First-principles data

| Compound | Space group | System | Theory | Remark | Fermi-contact hyperfine coupling a for silicon-29 [MHz] | Axial spin-dipolar term b of the ²⁹Si A-tensor (A∥ = a_iso + 2b) [MHz] |
|---|---|---|---|---|---|---|
| Si | - | Se_Si-Pt_Si pair, charge 0, spin 1, about C3v symmetry, nucleus: Si with 1 Pt at 2.32 Å and 3 Si at 2.34 to 2.36 Å, 2.32 Å from the atom with the most spin, mean of 3 alike | r2SCAN on HSE06 geometries | the ground state is unsure; sensitive to the k-mesh; rough, as it's sensitive to the k-mesh; the isotropic part lacks core polarization | -53.8 | -9.62 |
| 4H-SiC | P63mc | Ge on Si's site next to O on C's site, 4H polytype, charge +1, spin 1/2, on the hexagonal site of C and the quasi-cubic site of Si, about Cs symmetry, nucleus: Si with 4 C at 1.87 to 1.89 Å, 2.96 Å from the atom with the most spin, mean of 2 alike | DD-PBE0 on HSE06 geometries | the isotropic part lacks core polarization | -33.5 | -1.77 |